Task: estimate the HSE result for Ge-site Os in rutile GeO2 (net spin 0 μB at charge +2 and 1 μB at charge +1) (remark: such values missed their lab check).
Answer: emission width at 0 K (electron capture at charge +2) 0.58 eV